Relaxed structures from a DFT study of the reaction O-In(NMe2)2* + H2O → O-In(NMe2)(OH)* + HNMe2 (co-reactant's ligand exchange; following O-H* + In(NMe2)3 → O-In(NMe2)2* + HNMe2; the grafted In is bonded to one O and one OH of the surface) on α-cristobalite SiO2(101) with 4.9 single silanols per nm²

They can include metastable forms, forms that only their symmetry keeps from distorting, and reference structures, such as a clean host or a free molecule. Many lattices were held, and may come from another functional. Learned potentials proposed many of the starting structures, and made any amorphous part.

A slab (4 C, 27 H, 1 In, 2 N, 64 O and 32 Si atoms), relaxed in r2SCAN+rVV10 with the first 40 atoms held:
130
Lattice="12.8567 0 0 -2.0524 12.6918 0 0 0 25" pbc="T T F"
H 7.08 2.814 6
H 3.353 5.987 6
H -0.375 9.16 6
H 8.755 12.333 6
H 1.73 0.184 6.474
H 10.859 3.357 6.474
H 7.132 6.53 6.474
H 3.405 9.703 6.474
O 5.86 1.102 7.332
O 2.133 4.275 7.332
O 11.262 7.448 7.332
O 7.535 10.621 7.332
Si 6.589 2.542 7.355
Si 2.862 5.715 7.355
Si -0.866 8.888 7.355
Si 8.264 12.061 7.355
Si 2.254 0.294 7.843
O 9.266 0.518 7.774
Si 11.383 3.467 7.843
O 5.539 3.691 7.774
Si 7.656 6.64 7.843
O 1.812 6.864 7.774
Si 3.929 9.813 7.843
O 10.942 10.037 7.774
O 0 2.816 7.898
O 9.129 5.989 7.898
O 5.402 9.162 7.898
O 1.675 12.335 7.898
Si 5.232 0.017 8.345
O 2.383 1.84 8.29
Si 1.505 3.19 8.345
O 11.512 5.013 8.29
Si 10.634 6.363 8.345
O 7.785 8.186 8.29
Si 6.907 9.536 8.345
O 4.058 11.358 8.29
O 7.806 2.577 8.414
O 4.078 5.75 8.414
O 0.351 8.923 8.414
O 9.48 12.096 8.414
Si 10.775 11.239 8.843
Si 9.111 1.716 8.859
O 10.408 2.681 8.864
Si 5.378 4.894 8.855
O 6.683 5.846 8.869
Si 1.649 8.066 8.854
O 2.955 9.018 8.866
O -0.774 12.191 8.868
O 5.273 0.652 9.83
O 1.518 3.842 9.815
O 10.65 7.003 9.828
O 6.931 10.174 9.826
O 1.437 7.49 10.347
O 10.519 10.654 10.321
O 8.983 1.128 10.36
O 5.185 4.341 10.369
Si 4.653 0.373 11.289
O 0.131 2.164 11.304
Si 0.871 3.597 11.261
O 9.262 5.34 11.296
Si 10.019 6.771 11.294
O 5.517 8.519 11.286
Si 6.312 9.934 11.294
O 1.825 11.654 11.275
O 3.612 1.58 11.633
O -0.154 4.781 11.623
O 8.993 7.96 11.656
O 5.299 11.136 11.658
Si -1.738 10.818 11.811
Si 9.474 1.339 11.896
Si 5.717 4.535 11.889
Si 1.962 7.683 11.869
O -0.275 10.152 11.872
O 3.435 7.041 12.024
O 7.18 3.898 12.085
O 10.951 0.737 12.181
O -1.577 12.378 12.218
O 9.575 2.911 12.252
O 2.096 3.664 12.327
O 5.799 6.084 12.329
O 2.094 9.234 12.289
O 5.811 0.438 12.415
Si 12.518 1.072 12.417
Si 8.721 4.273 12.393
O 11.205 6.803 12.396
Si 4.954 7.463 12.382
O 7.494 9.952 12.394
Si 1.211 10.595 12.362
Si 3.394 2.783 12.673
O 8.412 0.576 12.844
Si -0.353 5.921 12.762
O 0.943 6.881 12.844
Si 8.818 9.108 12.796
O 10.114 10.075 12.834
Si 5.087 12.259 12.812
O 4.694 3.702 12.857
O 1.214 11.21 13.821
O 0.078 1.678 13.871
O 8.829 4.883 13.891
O 5.157 8.073 13.876
H 4.917 8.996 14.035
O 2.954 2.091 14.139
H 1.969 2.143 14.169
H 9.706 5.137 14.206
O -0.68 5.203 14.189
O 4.843 11.542 14.23
H -0.388 4.291 14.298
O 8.672 8.492 14.284
H 7.849 8.03 14.475
H 0.48 1.008 14.587
H 5.688 1.969 14.797
H 4.15 11.992 14.826
H -1.286 10.995 14.935
In 3.252 0.048 15.115
N 1.229 0.218 15.7
N 5.204 0.192 15.837
C 5.809 1.524 15.788
C -1.531 11.626 15.791
H 10.241 11.798 15.784
H 6.887 1.435 15.977
H 5.396 2.22 16.533
H -1.286 11.075 16.71
H 1.495 1.996 16.814
C 0.974 1.036 16.89
H -0.1 1.244 16.974
C 3.366 12.267 17.147
H 2.927 11.265 17.175
H 4.445 12.158 17.324
H 1.289 0.544 17.821
H 5.005 0.163 17.98

A slab (4 C, 29 H, 1 In, 2 N, 65 O and 32 Si atoms), relaxed in r2SCAN+rVV10 with the first 40 atoms held:
133
Lattice="12.8567 0 0 -2.0524 12.6918 0 0 0 25" pbc="T T F"
H 7.08 2.814 6
H 3.353 5.987 6
H -0.375 9.16 6
H 8.755 12.333 6
H 1.73 0.184 6.474
H 10.859 3.357 6.474
H 7.132 6.53 6.474
H 3.405 9.703 6.474
O 5.86 1.102 7.332
O 2.133 4.275 7.332
O 11.262 7.448 7.332
O 7.535 10.621 7.332
Si 6.589 2.542 7.355
Si 2.862 5.715 7.355
Si -0.866 8.888 7.355
Si 8.264 12.061 7.355
Si 2.254 0.294 7.843
O 9.266 0.518 7.774
Si 11.383 3.467 7.843
O 5.539 3.691 7.774
Si 7.656 6.64 7.843
O 1.812 6.864 7.774
Si 3.929 9.813 7.843
O 10.942 10.037 7.774
O 0 2.816 7.898
O 9.129 5.989 7.898
O 5.402 9.162 7.898
O 1.675 12.335 7.898
Si 5.232 0.017 8.345
O 2.383 1.84 8.29
Si 1.505 3.19 8.345
O 11.512 5.013 8.29
Si 10.634 6.363 8.345
O 7.785 8.186 8.29
Si 6.907 9.536 8.345
O 4.058 11.358 8.29
O 7.806 2.577 8.414
O 4.078 5.75 8.414
O 0.351 8.923 8.414
O 9.48 12.096 8.414
Si 10.774 11.238 8.842
Si 9.111 1.716 8.86
O 10.408 2.681 8.864
Si 5.379 4.895 8.855
O 6.683 5.846 8.868
Si 1.648 8.066 8.852
O 2.955 9.017 8.867
O -0.774 12.19 8.868
O 5.279 0.661 9.824
O 1.518 3.828 9.822
O 10.654 7 9.828
O 6.928 10.171 9.83
O 1.429 7.495 10.347
O 10.515 10.646 10.317
O 8.983 1.127 10.362
O 5.187 4.346 10.369
O 1.83 11.643 11.23
Si 4.652 0.368 11.277
O 0.122 2.154 11.317
Si 0.877 3.578 11.272
O 9.276 5.318 11.285
Si 10.026 6.753 11.291
O 5.538 8.492 11.283
Si 6.324 9.912 11.3
O 3.614 1.569 11.634
O -0.14 4.773 11.632
O 8.992 7.935 11.654
O 5.298 11.093 11.694
Si -1.739 10.81 11.805
Si 9.473 1.326 11.9
Si 5.713 4.527 11.893
Si 1.959 7.683 11.865
O -0.273 10.148 11.858
O 3.432 7.038 12.009
O 7.18 3.897 12.083
O 10.948 0.724 12.185
O -1.582 12.366 12.214
O 9.568 2.896 12.269
O 2.095 3.636 12.344
O 2.091 9.233 12.298
Si 1.214 10.604 12.327
O 5.812 0.408 12.4
Si 12.515 1.058 12.431
Si 8.722 4.265 12.39
O 5.789 6.072 12.353
O 11.209 6.79 12.395
Si 4.949 7.453 12.382
O 7.507 9.928 12.4
Si 3.396 2.758 12.695
O 8.408 0.557 12.842
Si -0.346 5.914 12.766
O 0.945 6.884 12.847
Si 8.832 9.083 12.796
O 10.125 10.053 12.83
Si 5.084 12.24 12.821
O 4.694 3.688 12.851
O 1.229 11.245 13.779
O 0.066 1.649 13.889
O 8.831 4.894 13.882
O 5.116 8.083 13.873
H 4.949 9.027 13.997
H 2.026 2.084 14.225
O 3.005 2.066 14.161
H 9.713 5.118 14.205
O -0.674 5.209 14.199
H -0.358 4.307 14.325
O 8.703 8.462 14.284
O 4.831 11.547 14.254
H 5.738 1.871 14.39
H 7.934 7.909 14.456
H 0.518 1.001 14.595
H 4.223 12.062 14.892
H -1.277 11.034 14.961
In 1.295 12.673 15.248
H 1.373 10.174 15.32
C 5.864 1.692 15.457
N 1.297 0.243 15.719
H 6.943 1.703 15.664
N 5.316 0.388 15.842
C -1.483 11.664 15.828
H 10.292 11.859 15.848
H 5.411 2.531 16.004
O 1.477 10.45 16.256
H 2.364 10.161 16.5
H -1.224 11.104 16.736
H 1.583 2.024 16.822
C 1.048 1.073 16.903
H -0.025 1.298 16.982
C 5.582 0.162 17.263
H 6.666 0.1 17.428
H 3.085 11.918 17.61
H 1.35 0.583 17.84
H 5.201 0.972 17.904

A slab (4 C, 29 H, 1 In, 2 N, 65 O and 32 Si atoms), relaxed in r2SCAN+rVV10 with the first 40 atoms held:
133
Lattice="12.8567 0 0 -2.0524 12.6918 0 0 0 25" pbc="T T F"
H 7.08 2.814 6
H 3.353 5.987 6
H -0.375 9.16 6
H 8.755 12.333 6
H 1.73 0.184 6.474
H 10.859 3.357 6.474
H 7.132 6.53 6.474
H 3.405 9.703 6.474
O 5.86 1.102 7.332
O 2.133 4.275 7.332
O 11.262 7.448 7.332
O 7.535 10.621 7.332
Si 6.589 2.542 7.355
Si 2.862 5.715 7.355
Si -0.866 8.888 7.355
Si 8.264 12.061 7.355
Si 2.254 0.294 7.843
O 9.266 0.518 7.774
Si 11.383 3.467 7.843
O 5.539 3.691 7.774
Si 7.656 6.64 7.843
O 1.812 6.864 7.774
Si 3.929 9.813 7.843
O 10.942 10.037 7.774
O 0 2.816 7.898
O 9.129 5.989 7.898
O 5.402 9.162 7.898
O 1.675 12.335 7.898
Si 5.232 0.017 8.345
O 2.383 1.84 8.29
Si 1.505 3.19 8.345
O 11.512 5.013 8.29
Si 10.634 6.363 8.345
O 7.785 8.186 8.29
Si 6.907 9.536 8.345
O 4.058 11.358 8.29
O 7.806 2.577 8.414
O 4.078 5.75 8.414
O 0.351 8.923 8.414
O 9.48 12.096 8.414
Si 9.106 1.718 8.849
Si 5.38 4.897 8.844
Si 10.773 11.238 8.846
O 10.408 2.675 8.866
O 6.683 5.85 8.868
Si 1.65 8.068 8.858
O 2.958 9.016 8.865
O -0.775 12.189 8.868
O 5.307 0.633 9.844
O 1.533 3.786 9.847
O 10.645 6.986 9.836
O 6.947 10.172 9.824
O 8.912 1.126 10.338
O 5.187 4.323 10.34
O 10.494 10.665 10.326
O 1.45 7.517 10.364
O 1.796 11.596 11.142
Si 4.62 0.315 11.27
O 0.037 2.129 11.265
Si 0.865 3.52 11.287
O 9.237 5.316 11.297
Si 10.011 6.74 11.298
O 5.513 8.496 11.255
Si 6.309 9.907 11.275
O 3.613 1.538 11.615
O -0.118 4.748 11.638
O 5.277 11.101 11.619
O 8.989 7.935 11.658
Si 11.078 10.815 11.825
Si 9.399 1.319 11.868
Si 5.685 4.517 11.865
Si 1.945 7.71 11.897
O -0.317 10.151 11.868
O 10.857 0.664 12.1
O 7.145 3.87 12.093
O 3.423 7.083 12.081
O 9.537 2.881 12.252
O 5.786 6.067 12.296
O 2.045 9.258 12.347
Si 1.169 10.635 12.313
O -1.644 12.375 12.251
Si 12.403 1.042 12.368
O 2.022 3.472 12.424
Si 8.688 4.25 12.39
O 11.195 6.747 12.401
Si 4.966 7.455 12.374
O 7.469 9.92 12.396
O 5.717 0.274 12.483
Si 3.396 2.685 12.731
O 8.322 0.579 12.819
O 4.634 3.716 12.798
Si -0.344 5.888 12.77
O 0.926 6.882 12.849
Si 8.796 9.078 12.799
O 10.081 10.055 12.844
Si 5.067 12.184 12.803
O 1.143 11.423 13.68
O -0.222 1.712 13.842
O 8.795 4.846 13.895
O 5.245 8.057 13.863
H 5.141 9.006 14.009
O 3.324 1.995 14.21
H 6.234 2.245 14.207
H 9.665 5.134 14.199
O -0.658 5.175 14.201
H -0.368 4.26 14.298
O 8.631 8.446 14.279
O 5.03 11.485 14.251
H 0.368 1.243 14.452
H 7.796 7.996 14.453
H 2.472 1.673 14.656
H 4.222 11.183 14.809
H -0.997 11.565 15.163
In 1.882 12.571 15.183
C 6.159 2.323 15.291
H 5.381 3.047 15.531
H 6.52 0.339 15.555
H 2.656 10.161 15.606
H 7.117 2.669 15.692
O 3.102 10.989 15.818
N 2.05 0.568 15.924
N 5.808 1.008 15.86
C -0.986 12.184 16.064
H -1.993 12.603 16.212
H -0.786 11.532 16.929
H 2.754 2.244 16.992
C 2.059 1.408 17.119
C 5.82 1.028 17.337
H 1.061 1.833 17.294
H 5.625 0.022 17.71
H 6.791 1.371 17.709
H 5.049 1.712 17.696
H 2.338 0.859 18.034

A slab (4 C, 29 H, 1 In, 2 N, 65 O and 32 Si atoms), relaxed in r2SCAN+rVV10 with the first 40 atoms held:
133
Lattice="12.8567 0 0 -2.0524 12.6918 0 0 0 25" pbc="T T F"
H 7.08 2.814 6
H 3.353 5.987 6
H -0.375 9.16 6
H 8.755 12.333 6
H 1.73 0.184 6.474
H 10.859 3.357 6.474
H 7.132 6.53 6.474
H 3.405 9.703 6.474
O 5.86 1.102 7.332
O 2.133 4.275 7.332
O 11.262 7.448 7.332
O 7.535 10.621 7.332
Si 6.589 2.542 7.355
Si 2.862 5.715 7.355
Si -0.866 8.888 7.355
Si 8.264 12.061 7.355
Si 2.254 0.294 7.843
O 9.266 0.518 7.774
Si 11.383 3.467 7.843
O 5.539 3.691 7.774
Si 7.656 6.64 7.843
O 1.812 6.864 7.774
Si 3.929 9.813 7.843
O 10.942 10.037 7.774
O 0 2.816 7.898
O 9.129 5.989 7.898
O 5.402 9.162 7.898
O 1.675 12.335 7.898
Si 5.232 0.017 8.345
O 2.383 1.84 8.29
Si 1.505 3.19 8.345
O 11.512 5.013 8.29
Si 10.634 6.363 8.345
O 7.785 8.186 8.29
Si 6.907 9.536 8.345
O 4.058 11.358 8.29
O 7.806 2.577 8.414
O 4.078 5.75 8.414
O 0.351 8.923 8.414
O 9.48 12.096 8.414
Si 10.773 11.236 8.847
Si 9.105 1.719 8.853
O 10.41 2.673 8.867
Si 5.38 4.896 8.852
O 6.684 5.849 8.866
Si 1.65 8.066 8.851
O 2.955 9.018 8.866
O -0.777 12.19 8.869
O 5.289 0.65 9.833
O 10.682 7.019 9.814
O 6.947 10.189 9.817
O 1.49 3.766 9.857
O 8.901 1.152 10.35
O 1.463 7.479 10.345
O 10.516 10.636 10.323
O 5.195 4.352 10.361
O 9.341 5.279 11.235
O 5.566 8.485 11.239
O 1.797 11.655 11.215
Si 4.643 0.368 11.283
Si 10.06 6.729 11.265
Si 6.328 9.915 11.275
Si 0.942 3.554 11.36
O 0.173 2.138 11.501
O 8.987 7.875 11.635
O 3.638 1.577 11.664
O -0.078 4.759 11.721
O 5.296 11.089 11.658
Si 11.113 10.762 11.818
Si 9.437 1.296 11.871
Si 5.75 4.524 11.874
Si 2.013 7.695 11.854
O -0.27 10.117 11.863
O 10.904 0.634 12.004
O 7.233 3.904 12.017
O 3.483 7.052 12.025
O 2.137 9.252 12.245
O 9.588 2.852 12.307
Si 8.775 4.24 12.348
O 5.86 6.077 12.33
Si 1.221 10.594 12.314
O -1.626 12.309 12.272
O 5.78 0.351 12.444
O 2.179 3.633 12.398
O 11.24 6.788 12.367
Si 5.011 7.451 12.361
O 7.519 9.925 12.37
Si 12.419 0.978 12.459
O 8.39 0.535 12.836
Si 3.47 2.729 12.8
O 4.763 3.705 12.848
Si -0.293 5.963 12.783
Si 8.807 9.031 12.76
O 10.133 9.952 12.832
Si 5.078 12.201 12.82
O 1.001 6.916 12.852
O 9.037 4.874 13.834
O 5.24 8.108 13.84
O 1.227 11.208 13.775
O 12.484 1.351 14.03
H 8.723 5.772 14.001
H 4.935 9.016 13.986
O 3.211 2.082 14.247
O 8.538 8.323 14.206
O 4.882 11.456 14.231
O -0.532 5.377 14.293
H 0.035 2.178 14.419
H 11.408 5.121 14.468
H 7.604 8.311 14.454
In 3.486 0.168 14.899
H 1.783 3.072 14.935
H 4.212 11.879 14.887
H 0.59 4.104 15.004
H -0.976 10.766 14.971
H 0.828 0.417 15.219
O 0.889 3.224 15.299
H 5.964 1.795 15.819
N -0.581 12.633 15.871
C -1.021 11.223 15.957
N 3.181 12.518 15.988
H 10.813 11.171 16.342
H 2.611 10.555 16.488
C 5.908 0.989 16.556
H -0.356 10.675 16.629
H 6.936 0.719 16.837
C 3.092 11.422 16.95
H 1.621 1.679 17.058
C 1.383 0.622 17.178
H 4.1 11.116 17.261
H 5.411 1.38 17.457
H 0.371 0.537 17.587
H 2.084 0.157 17.875
H 2.537 11.689 17.864

A slab (4 C, 29 H, 1 In, 2 N, 65 O and 32 Si atoms), relaxed in r2SCAN+rVV10 with the first 40 atoms held:
133
Lattice="12.8567 0 0 -2.0524 12.6918 0 0 0 25" pbc="T T F"
H 7.08 2.814 6
H 3.353 5.987 6
H -0.375 9.16 6
H 8.755 12.333 6
H 1.73 0.184 6.474
H 10.859 3.357 6.474
H 7.132 6.53 6.474
H 3.405 9.703 6.474
O 5.86 1.102 7.332
O 2.133 4.275 7.332
O 11.262 7.448 7.332
O 7.535 10.621 7.332
Si 6.589 2.542 7.355
Si 2.862 5.715 7.355
Si -0.866 8.888 7.355
Si 8.264 12.061 7.355
Si 2.254 0.294 7.843
O 9.266 0.518 7.774
Si 11.383 3.467 7.843
O 5.539 3.691 7.774
Si 7.656 6.64 7.843
O 1.812 6.864 7.774
Si 3.929 9.813 7.843
O 10.942 10.037 7.774
O 0 2.816 7.898
O 9.129 5.989 7.898
O 5.402 9.162 7.898
O 1.675 12.335 7.898
Si 5.232 0.017 8.345
O 2.383 1.84 8.29
Si 1.505 3.19 8.345
O 11.512 5.013 8.29
Si 10.634 6.363 8.345
O 7.785 8.186 8.29
Si 6.907 9.536 8.345
O 4.058 11.358 8.29
O 7.806 2.577 8.414
O 4.078 5.75 8.414
O 0.351 8.923 8.414
O 9.48 12.096 8.414
Si 9.1 1.721 8.846
O 10.411 2.668 8.868
Si 5.377 4.895 8.852
O 6.684 5.846 8.865
Si 1.649 8.064 8.856
O 2.955 9.015 8.865
Si 10.776 11.24 8.857
O -0.772 12.189 8.866
O 5.281 0.617 9.847
O 1.566 3.794 9.84
O 10.668 6.994 9.828
O 6.963 10.171 9.82
O 8.834 1.172 10.337
O 1.44 7.483 10.35
O 5.174 4.347 10.356
O 10.54 10.715 10.37
O 0.146 2.081 11.24
O 9.258 5.286 11.244
O 5.528 8.467 11.217
Si 4.637 0.331 11.299
Si 0.938 3.499 11.293
Si 10.036 6.709 11.278
Si 6.304 9.89 11.257
O 1.805 11.608 11.262
O -0.107 4.684 11.637
O 9.008 7.895 11.647
O 5.277 11.085 11.588
O 3.631 1.54 11.663
Si 9.376 1.311 11.849
O 10.851 0.659 11.916
Si 5.687 4.514 11.881
Si 1.953 7.652 11.879
Si 11.07 10.84 11.895
O 7.165 3.878 12.043
O 3.443 7.046 12.036
O -0.314 10.215 12.005
Si 12.353 1.073 12.331
O 9.533 2.859 12.319
O 5.815 6.068 12.333
O 2.036 9.197 12.322
O 2.079 3.489 12.435
Si 8.703 4.245 12.361
O 11.213 6.699 12.385
Si 4.972 7.449 12.358
O 7.468 9.899 12.379
Si 1.215 10.596 12.403
O -1.716 12.386 12.412
O 5.773 0.317 12.467
O 8.369 0.519 12.826
Si 3.427 2.664 12.825
O 4.672 3.709 12.837
Si -0.329 5.829 12.759
O 0.954 6.804 12.836
Si 8.776 9.037 12.775
Si 5.08 12.154 12.789
O 10.067 10.006 12.861
O 12.386 1.805 13.8
H 12.122 2.738 13.792
O 8.951 4.876 13.848
O 5.221 8.124 13.823
O 1.318 11.225 13.858
H 8.636 5.775 14.012
H 4.943 9.043 13.965
O -0.599 5.07 14.18
O 8.51 8.314 14.214
O 4.931 11.351 14.172
O 3.27 1.985 14.267
H 11.362 5.177 14.521
H 7.578 8.314 14.471
H 6.221 1.897 14.84
H -1.325 12.042 14.828
H 4.411 11.898 14.897
In 3.782 0.138 14.99
H 1.957 2.603 15.445
H 0.476 2.313 15.48
H -0.619 10.652 15.664
C 6.359 1.432 15.821
C -1.027 11.654 15.802
N 5.682 0.133 15.873
H 7.437 1.294 15.981
O 1.223 2.468 16.077
H 1.659 0.817 16.407
N -0.001 12.542 16.389
H 10.953 11.608 16.456
H 5.99 2.134 16.583
H 3.321 11.214 17.197
C 3.808 12.193 17.175
H 4.88 12.033 17.361
H 0.799 11.166 17.778
C 0.329 12.152 17.769
H 5.472 0.105 18.01
H 3.068 0.187 18.204
H -0.578 12.11 18.381

A slab (4 C, 29 H, 1 In, 2 N, 65 O and 32 Si atoms), relaxed in r2SCAN+rVV10 with the first 40 atoms held:
133
Lattice="12.8567 0 0 -2.0524 12.6918 0 0 0 25" pbc="T T F"
H 7.08 2.814 6
H 3.353 5.987 6
H -0.375 9.16 6
H 8.755 12.333 6
H 1.73 0.184 6.474
H 10.859 3.357 6.474
H 7.132 6.53 6.474
H 3.405 9.703 6.474
O 5.86 1.102 7.332
O 2.133 4.275 7.332
O 11.262 7.448 7.332
O 7.535 10.621 7.332
Si 6.589 2.542 7.355
Si 2.862 5.715 7.355
Si -0.866 8.888 7.355
Si 8.264 12.061 7.355
Si 2.254 0.294 7.843
O 9.266 0.518 7.774
Si 11.383 3.467 7.843
O 5.539 3.691 7.774
Si 7.656 6.64 7.843
O 1.812 6.864 7.774
Si 3.929 9.813 7.843
O 10.942 10.037 7.774
O 0 2.816 7.898
O 9.129 5.989 7.898
O 5.402 9.162 7.898
O 1.675 12.335 7.898
Si 5.232 0.017 8.345
O 2.383 1.84 8.29
Si 1.505 3.19 8.345
O 11.512 5.013 8.29
Si 10.634 6.363 8.345
O 7.785 8.186 8.29
Si 6.907 9.536 8.345
O 4.058 11.358 8.29
O 7.806 2.577 8.414
O 4.078 5.75 8.414
O 0.351 8.923 8.414
O 9.48 12.096 8.414
Si 5.377 4.89 8.85
Si 10.776 11.239 8.846
Si 9.112 1.718 8.854
O 10.407 2.683 8.862
O 6.68 5.845 8.867
Si 1.652 8.066 8.854
O 2.953 9.023 8.866
O -0.774 12.192 8.868
O 5.279 0.662 9.823
O 1.519 3.856 9.808
O 10.658 7.01 9.825
O 6.871 10.178 9.832
O 5.18 4.28 10.338
O 10.543 10.659 10.332
O 8.999 1.122 10.351
O 1.467 7.486 10.351
Si 4.662 0.408 11.284
O 0.156 2.183 11.308
Si 0.882 3.623 11.259
O 9.242 5.385 11.299
Si 10.023 6.8 11.292
Si 6.302 9.965 11.332
O 1.843 11.681 11.296
O 5.523 8.547 11.378
O 3.604 1.605 11.609
O -0.147 4.801 11.622
O 9.018 8.009 11.642
Si 5.745 4.5 11.841
Si -1.72 10.833 11.824
O 5.301 11.167 11.756
Si 9.509 1.375 11.872
Si 1.996 7.678 11.872
O -0.251 10.18 11.909
O 7.203 3.843 12.027
O 3.462 7.038 12.064
O 10.976 0.753 12.171
O 9.638 2.954 12.185
O 5.86 6.06 12.192
O -1.555 12.395 12.222
O 2.114 3.703 12.316
O 2.118 9.237 12.279
O 5.822 0.509 12.402
Si 12.539 1.089 12.415
Si 8.725 4.276 12.362
O 11.211 6.819 12.395
Si 5.002 7.414 12.423
O 7.538 10.024 12.369
Si 1.247 10.604 12.365
Si 3.404 2.808 12.655
O 8.436 0.661 12.838
O 4.718 3.707 12.841
Si -0.344 5.941 12.763
O 0.953 6.901 12.842
Si 8.826 9.143 12.792
Si 5.104 12.359 12.843
O 10.141 10.088 12.856
O 0.1 1.69 13.873
O 8.787 4.839 13.88
O 5.261 7.858 13.946
O 1.332 11.173 13.853
O 2.948 2.102 14.111
H 1.961 2.151 14.133
O -0.66 5.227 14.193
H 9.634 5.157 14.213
H -0.381 4.312 14.301
O 8.619 8.507 14.264
O 4.847 11.814 14.335
H 7.734 8.166 14.45
H 4.6 8.445 14.409
H 0.491 1.008 14.58
H 2.771 9.659 14.633
H 4.124 10.337 14.832
H 5.583 2.222 14.883
H -1.252 10.971 14.939
H 4.138 12.35 14.909
In 3.272 0.076 15.088
O 3.606 9.547 15.11
N 1.252 0.206 15.685
N 5.205 0.374 15.843
C -1.49 11.605 15.794
H 10.28 11.763 15.802
C 5.677 1.763 15.87
H 6.741 1.771 16.137
H 5.142 2.388 16.598
H -1.224 11.064 16.713
H 1.519 1.992 16.787
C 1.004 1.03 16.873
H -0.071 1.235 16.964
H 3.053 11.37 17.099
C 3.37 12.415 17.142
H 4.443 12.424 17.373
H 1.328 0.545 17.804
H 4.9 0.229 17.967

A slab (4 C, 29 H, 1 In, 2 N, 65 O and 32 Si atoms), relaxed in r2SCAN+rVV10 with the first 40 atoms held:
133
Lattice="12.8567 0 0 -2.0524 12.6918 0 0 0 25" pbc="T T F"
H 7.08 2.814 6
H 3.353 5.987 6
H -0.375 9.16 6
H 8.755 12.333 6
H 1.73 0.184 6.474
H 10.859 3.357 6.474
H 7.132 6.53 6.474
H 3.405 9.703 6.474
O 5.86 1.102 7.332
O 2.133 4.275 7.332
O 11.262 7.448 7.332
O 7.535 10.621 7.332
Si 6.589 2.542 7.355
Si 2.862 5.715 7.355
Si -0.866 8.888 7.355
Si 8.264 12.061 7.355
Si 2.254 0.294 7.843
O 9.266 0.518 7.774
Si 11.383 3.467 7.843
O 5.539 3.691 7.774
Si 7.656 6.64 7.843
O 1.812 6.864 7.774
Si 3.929 9.813 7.843
O 10.942 10.037 7.774
O 0 2.816 7.898
O 9.129 5.989 7.898
O 5.402 9.162 7.898
O 1.675 12.335 7.898
Si 5.232 0.017 8.345
O 2.383 1.84 8.29
Si 1.505 3.19 8.345
O 11.512 5.013 8.29
Si 10.634 6.363 8.345
O 7.785 8.186 8.29
Si 6.907 9.536 8.345
O 4.058 11.358 8.29
O 7.806 2.577 8.414
O 4.078 5.75 8.414
O 0.351 8.923 8.414
O 9.48 12.096 8.414
Si 10.774 11.236 8.848
Si 9.105 1.719 8.853
O 10.41 2.673 8.867
Si 5.38 4.896 8.852
O 6.684 5.849 8.866
Si 1.651 8.066 8.852
O 2.955 9.019 8.865
O -0.776 12.19 8.869
O 5.289 0.648 9.833
O 10.681 7.02 9.814
O 6.947 10.191 9.816
O 1.486 3.77 9.854
O 1.463 7.483 10.347
O 10.522 10.638 10.326
O 8.9 1.153 10.35
O 5.196 4.351 10.362
O 9.33 5.291 11.239
O 5.558 8.493 11.238
O 1.789 11.667 11.227
Si 4.64 0.378 11.284
Si 10.054 6.738 11.264
Si 6.323 9.923 11.272
Si 0.935 3.565 11.357
O 0.167 2.15 11.506
O 8.986 7.891 11.627
O 5.293 11.101 11.648
O 3.639 1.594 11.651
O -0.085 4.772 11.714
Si 11.11 10.772 11.825
Si 9.434 1.303 11.872
Si 5.746 4.529 11.876
Si 2.009 7.703 11.857
O -0.272 10.129 11.887
O 10.9 0.642 12.01
O 7.228 3.909 12.028
O 3.479 7.059 12.033
O 2.134 9.261 12.247
O 9.584 2.86 12.303
O 5.857 6.084 12.325
Si 1.221 10.604 12.329
O -1.63 12.321 12.273
O 5.776 0.361 12.447
O 2.176 3.651 12.39
Si 8.771 4.248 12.352
O 11.233 6.797 12.368
Si 5.008 7.458 12.362
O 7.511 9.934 12.37
Si 12.415 0.989 12.463
O 8.384 0.545 12.837
Si 3.461 2.74 12.793
Si -0.299 5.971 12.781
Si 8.801 9.04 12.758
O 10.124 9.965 12.835
Si 5.075 12.208 12.815
O 4.758 3.711 12.852
O 0.994 6.926 12.853
O 9.04 4.876 13.838
O 5.248 8.113 13.839
O 1.242 11.217 13.792
O 12.481 1.36 14.035
H 8.729 5.775 14.008
H 4.937 9.018 13.991
O 3.187 2.085 14.231
O 8.53 8.325 14.2
O 4.878 11.453 14.223
O -0.537 5.381 14.289
H 0.028 2.19 14.423
H 7.595 8.309 14.445
H 11.404 5.119 14.463
In 3.513 0.181 14.908
H 1.777 3.071 14.925
H 4.235 11.905 14.886
H 0.59 4.112 15
H -0.965 10.807 14.954
H 0.871 0.464 15.211
H 6.001 1.892 15.21
O 0.887 3.231 15.297
N 5.325 0.028 15.934
C -1.04 11.267 15.937
N -0.558 12.663 15.87
C 6.03 1.296 16.127
H 10.777 11.243 16.278
H 7.085 1.097 16.366
H -0.419 10.701 16.636
H 5.609 1.904 16.941
H 2.777 10.959 16.977
H 1.67 1.695 17.073
C 3.285 11.913 17.149
C 1.395 0.646 17.18
H 4.321 11.688 17.437
H 0.371 0.592 17.561
H 2.063 0.153 17.89
H 2.811 12.414 18.01
